Computed values

At the HSE06-D3(BJ)//r2SCAN+rVV10 level, the reaction Ga-N-H* + AlCl3 → Ga-N-AlCl2* + HCl (next cycle's ligand exchange; following N-H* + GaMe3 → N-GaMe2* + CH4 and then N-GaMe2* + NH3 → N-GaMe(NH2)* + CH4 and then N-GaMe(NH2)* + NH3 → N-Ga(NH2)2* + CH4; the grafted Ga is bonded to one N and one NH2 of the surface) on β-Si3N4(0001) with 6.0 NH2 and 6.0 NH per nm² (1.50 nm² cell) (remark: not checked against measurements; other bonds change too) shows a reaction energy (from the separated reactants to the separated products) of -0.81 eV, a reaction energy (from the separated reactants to the adsorbed products, before desorption) of -2.70 eV and a desorption energy of the gaseous product of 1.90 eV.

According to PBEsol ΔSCF on r2SCAN+rVV10 geometries, a Ta atom (in C6H18N3Ta; bonded to 3 N, and to 3 O of the surface) of the adsorbed product of the step O-H* + O-Ta(NMe2)4* → (O)2Ta(NMe2)3* + HNMe2 (earlier: Ta(NMe2)5 binds at O-H and loses NMe2 as HNMe2) on hydroxylated hexagonal La2O3(0001) (10.0 OH/nm²) (adsorbate coverage of 0.83 per nm²) (remark: its lab check passed, but had no case like this; one of several forms of this termination; the surface is metastable, as it has a lower form; its calibration, in a metal, may not carry over; the product may have lower forms; a little less sure, as it converged slowly; less sure for a transition metal in a compound) has a core-level Ta 4f7/2 binding energy (from the vacuum level of the adsorbate-free surface, calibrated to one measured line) of 27.65 eV.

At the r2SCAN level, an O atom (bonded to 3 In and 1 Zn; 2.49 Å from the defect) at an O vacancy (charge 0; the missing O was bonded to 4 In; nearest metals In at 1.7 Å, In at 2.1 Å, In at 2.1 Å, In at 2.3 Å and Ga at 3.3 Å) in amorphous In-Ga-Zn oxide (In:Ga:Zn = 3:2:1) (remark: such values missed their lab check; a learned potential made the glass) shows a quadrupole coupling C_Q of ¹⁷O of 4.16 MHz and a field-gradient asymmetry η of 0.69.

At the TASK level, interstitial O near the interface of amorphous ZrO2 on amorphous Al2O3 (5.1 Å into the amorphous Al2O3 from interface 2, bonded to 2 O at charge +2, bonded to 3 Al at charge -2) (remark: one site in one model; a metastable level in HSE06; the defect moves or rebonds away from this site; the same calculation in HSE06 missed its lab check) shows a transition level above valence band of amorphous ZrO2 (0/-1) of 1.32 eV.

At the ωB97X-D3(BJ) level, the reactant complex of the gas-phase silylation Ni(tmeda)Cl2 + SiHCl3 → Ni(SiCl3)(tmeda)Cl + HCl (triplet; tmeda: tetramethylethylenediamine) shows a Ni-Cl distance (bond that the reaction breaks) of 2.24 Å, a Ni-Cl Mayer bond order (bond that the reaction breaks) of 0.75, a H-Si distance (bond that the reaction breaks) of 1.46 Å, a H-Si Mayer bond order (bond that the reaction breaks) of 0.95, a Ni-Si distance (bond that the reaction forms) of 4.25 Å and a Ni-Si Mayer bond order (bond that the reaction forms) of 0.00.

According to rev-vdW-DF2, the surface reaction Si3H8* → SiH3SiH2SiH2* + H* over PtSi(011), Si-terminated, axes b < a < c, with a preadsorbed Si density of 15.8 per nm² (1.58 nm² of surface per periodic cell) (remark: this method missed its lab check on clean surfaces' barriers; the search may have missed a lower arrangement of the layer) has an activation barrier from the adsorbed reactant of 0.71 eV and an energy of the transition state relative to the gas-phase reactant of 0.15 eV.

At the r2SCAN+rVV10//rev-vdW-DF2 level, the fragmentation of surface-bound Ni(CH3N(CH3)CH2CHN(CH3)CH3) into adsorbed atomic nickel and adsorbed CH3N(CH3)CH2CHN(CH3)CH3 on the aluminum-terminated NiAl(100) facet (remark: the same calculation in rev-vdW-DF2 missed its lab check) shows an activation barrier from the adsorbed reactant of 1.37 eV.

At the rev-vdW-DF2 level, outward diffusion of H at the Al-terminated γ-TiAl(110) surface (indices of the four-atom cell, 1.5 H atoms/nm², from its most stable site 2.15 to 5 Å deep to that up to 2.15 Å deep) (remark: not checked against measurements) shows an overall barrier (without zero-point energy) of 0.55 eV, a zero-point correction to the barrier of 0.05 eV and a rate prefactor (300 °C) of 5.4e+12 s⁻¹.

At the r2SCAN with half a core hole level, an O atom (neighbours Ga at 1.88 Å (which has 4 O), In at 2.13 Å (5 O), In at 2.17 Å (6 O); 2.78 Å from the defect) at an O vacancy (charge +2; the missing O was bonded to 2 In, 1 Ga and 1 Zn; nearest metals In at 2.0 Å, Zn at 2.0 Å, In at 2.4 Å, Ga at 2.6 Å and Ga at 3.6 Å) in amorphous In-Ga-Zn oxide (In:Ga:Zn = 2:3:1) (remark: such values missed their lab check; a learned potential made the glass) shows a shift of the onset of the O K-edge absorption (relative to the same atom without the defect) of -0.55 eV and a shift of the centroid of the O K-edge absorption (relative to the same atom without the defect) of -0.26 eV.

At the PBE0-D3(BJ) on r2SCAN+rVV10 geometries level, the reaction Zn-O + CH3OH → Zn-OCH3 + H-O of one molecule with one Zn-O bond in InGaZnO4 (amorphous) (at one 1.99 Å bond picked for a low product, with the attacked Zn bonded to 5 O, and the leaving O to 1 Ga, 2 Zn and 1 In at angles of 88°, 104° and 137° to the bond) (remark: a learned potential made the glass) shows a calculated gap of the cell at Γ (before the molecule comes) of 3.34 eV.

At the r2SCAN level, V(O)-Hf(Y) in bixbyite Y2O3 (-1 charge state, on the yttrium site with 6 oxygen neighbors between 2.25 and 2.33 Å) (remark: such values missed their lab check, which had only other elements) shows an initial-state Y 3d binding-energy shift from the perfect crystal (one atom 2.8 Å from the defect's centre) of -0.13 eV, an initial-state Y 3d binding-energy shift from the perfect crystal (one atom 2.9 Å from the defect's centre) of -0.10 eV, an initial-state Y 3d binding-energy shift from the perfect crystal (one atom 3.2 Å from the defect's centre) of -0.17 eV, an initial-state Y 3d binding-energy shift from the perfect crystal (one atom 3.5 Å from the defect's centre) of -0.12 eV, an initial-state Y 3d binding-energy shift from the perfect crystal (one atom 3.9 Å from the defect's centre) of -0.11 eV and an initial-state Y 3d binding-energy shift from the perfect crystal (one atom 4.0 Å from the defect's centre) of -0.29 eV.

According to r2SCAN with HSE06 band edges, the F(i) defect in c-In2O3 (remark: a lower state may be missing; the guest may have taken a host atom's site; the host's gap may be too narrow; the carriers probably lie mostly on the host's atoms) has a transition level above valence band (+1/-1) of 1.29 eV and a transition level below conduction band (+1/-1) of 1.31 eV.